Computed values

1. Sn2Pb5Si in R3m: SCAN+rVV10 (remark: doubtful: it includes the strain energy of another functional's geometry) formation energy per atom 0.19 eV atom⁻¹
2. tetragonal CsRb3Ca4As2Sb2 in I4mm: vdW-DF2 formation energy per atom -0.93 eV atom⁻¹